crystal; system; method; remark; result
SiH on Si-terminated t-WSi₂(112); surface cell area 1.24 nm²; r2SCAN+rVV10//rev-vdW-DF2; "not checked against measurements; the surface itself rearranges"; "E_f per adsorbate at 2.4 nm⁻² (average, referenced to SiH₄(g) and H₂(g)) -0.36 eV; E_f per adsorbate at 4.8 nm⁻² (average, referenced to SiH₄(g) and H₂(g)) -0.33 eV; E_f per adsorbate at 10.5 nm⁻² (average, referenced to SiH₄(g) and H₂(g)) -0.25 eV; E_f per adsorbate at 12.1 nm⁻² (average, referenced to SiH₄(g) and H₂(g)) -0.18 eV"
(CH₃)₃CN overlayer on W(110); surface cell area 1.14 nm²; rev-vdW-DF2; not checked against measurements; "adlayer formation energy per adsorbate at 0.9 nm⁻², from CH₄(g), NH₃(g) and H₂(g) 0.54 eV; adlayer formation energy per adsorbate at 1.8 nm⁻², from CH₄(g), NH₃(g) and H₂(g) 0.55 eV; adlayer formation energy per adsorbate at 2.6 nm⁻², from CH₄(g), NH₃(g) and H₂(g) 0.61 eV; adlayer formation energy per adsorbate at 3.5 nm⁻², from CH₄(g), NH₃(g) and H₂(g) 0.70 eV"
adlayer of CHC on the Al termination of Al₃Ti(110); surface cell area 1.4 nm²; optB88-vdW//rev-vdW-DF2; "not checked against measurements; the surface itself rearranges; may be far too high, as forms that rebuild the surface were set aside"; "E_f per adsorbate at 8.6 nm⁻² (average, referenced to CH₄(g) and H₂(g)) 3.08 eV; E_f per adsorbate at 11.4 nm⁻² (average, referenced to CH₄(g) and H₂(g)) 3.24 eV"
atomic N adlayer on the Sc/Si-terminated ScSi(010) surface (c < a < b); surface cell area 1.16 nm²; r2SCAN+rVV10//rev-vdW-DF2; "not checked against measurements; the surface itself rearranges; at best metastable in rev-vdW-DF2; lies above a mixture of thinner and denser layers in rev-vdW-DF2"; mean reaction energy per adsorbate for forming the adlayer from N₂(g), at 10.3 nm⁻² -1.37 eV
an adlayer of EtCp on Al-terminated RuAl(100); 1.61 nm² cell; r2SCAN+rVV10//rev-vdW-DF2; not checked against measurements; E_f per adsorbate at 5.6 nm⁻² (average, referenced to CH₄(g) and H₂(g)) 7.81 eV
an adlayer of SiH on Co/Si-terminated CoSi2(110); 1.21 nm² cell; r2SCAN+rVV10//rev-vdW-DF2; "not checked against measurements; at best metastable in rev-vdW-DF2"; "E_f per adsorbate at 12.4 nm⁻² (average, referenced to SiH₄(g) and H₂(g)) -0.60 eV; E_f per adsorbate at 13.2 nm⁻² (average, referenced to SiH₄(g) and H₂(g)) -0.47 eV; E_f per adsorbate at 14.0 nm⁻² (average, referenced to SiH₄(g) and H₂(g)) -0.39 eV"
an adlayer of N(CH3)2 on N-terminated ε-TaN(10-11); 1.12 nm² cell; r2SCAN+rVV10//rev-vdW-DF2; "not checked against measurements; a forced packing, past saturation"; "adlayer formation energy per adsorbate at 6.3 nm⁻², from CH₄(g), NH₃(g) and H₂(g) 1.15 eV; adlayer formation energy per adsorbate at 7.1 nm⁻², from CH₄(g), NH₃(g) and H₂(g) 1.63 eV"
surface-bound CH₃C on the mixed Si/Ti-terminated (0001) plane of Ti₅Si₃; surface cell area 1.44 nm²; r2SCAN+rVV10//rev-vdW-DF2; "not checked against measurements; run without spin, with rev-vdW-DF2's change with spin added; the program warned about an electronic state"; "E_f per adsorbate at 0.7 nm⁻² (average, referenced to CH₄(g) and H₂(g)) 0.83 eV; E_f per adsorbate at 2.8 nm⁻² (average, referenced to CH₄(g) and H₂(g)) 1.09 eV; E_f per adsorbate at 5.6 nm⁻² (average, referenced to CH₄(g) and H₂(g)) 1.52 eV; E_f per adsorbate at 6.9 nm⁻² (average, referenced to CH₄(g) and H₂(g)) 1.69 eV; E_f per adsorbate at 8.3 nm⁻² (average, referenced to CH₄(g) and H₂(g)) 1.84 eV; E_f per adsorbate at 9.0 nm⁻² (average, referenced to CH₄(g) and H₂(g)) 2.00 eV"